First-principles data

HSE06 hybrid DFT predicts that Ba substituting for Ca in CaF2 (Fm-3m) (25% Ba) has a calculated widest gap near the Fermi level of 8.542 eV and a calculated gap between filled and empty levels of 8.542 eV. When undoped CaF2 (fluorite, Fm-3m) is measured, the band gap is 12.0 eV.
r2SCAN meta-GGA gives tetragonal Pt8Ge (100) (I4/mmm) (8.3 Å thick layer) a mean distance to the nearest neighbour of 2.616 Å, a distance between the film's outermost nuclei of 7.476 Å and a shortest distance between two atoms of 2.459 Å.